Mo at the Σ3 (112)[1-10] symmetric tilt grain boundary in fcc Ir (substituting for Ir 3.7 Å from the boundary plane, one solute atom per 0.72 nm²) was studied in r2SCAN meta-GGA (remark: this method missed its lab check), where its ΔE_seg (bulk Ir substitutional reference, negative = exothermic segregation) equals 0.16 eV.